Computed values

We ran DFT-PBEsol on N_O in a stack of (010)-oriented m-HfO2 between (001)-oriented TiN electrodes (mixed Hf/Ti site (3 Hf, 1 Ti), 2.1 Å from the electrode's outermost plane at interface 1, 9.4×10¹³ cm⁻²) (remark: one site in one model; includes another atom's leaving its site; includes a wider rearrangement of the stack; not checked against measurements) and found that its ΔEf at the gate-electrode Fermi level, N2 and O2 molecules as references is 1.70 eV.

We ran PBE0-D3(BJ) on gaseous GeI2 and found that its Ge-I bond length (central atom to ligand) is 2.554 angstrom, its IAO partial charge of the central Ge atom is 0.28 e and its Bader charge of the central Ge atom is 0.77 e.

We ran RPBE on atomic O adsorbed on W(110), with half a layer of O in threefold hollows (2×1) (0.88/nm² coverage) (remark: not checked against measurements; a bond of the surface opens) and found that its Ead (negative values indicate attraction to the surface) is -6.30 eV and its adsorption energy per half O2 molecule consumed, free O2 as reference is -3.40 eV.

When the reaction Si-CH3 + HCl → Si-Cl + CH4 of one molecule with one Si-CH3 bond in amorphous hydrogenated silicon carbonitride (a-SiCN:H) containing 39 at.% hydrogen (Si36N22C28H54 model) (averaged over 3 representative bonds) is calculated with rev-vdW-DF2 on r2SCAN+rVV10 geometries (remark: the same calculation in r2SCAN+rVV10 missed its lab check on reaction energies; the glass is a bond-switching model; many such bonds gave no path), the reaction energy (relative to the gas-phase molecule and pristine glass, by-product in the gas phase, negative if exothermic) is -1.23 eV.